Simulation summary

MoWNb (#12) was studied in PET-MAD-S 1.6 (machine-learned potential), where its volume equals 16.6 Å³/atom. AlCu₆La₂ (#164) was studied in PBEsol, where its volume equals 16.8 Å³/atom.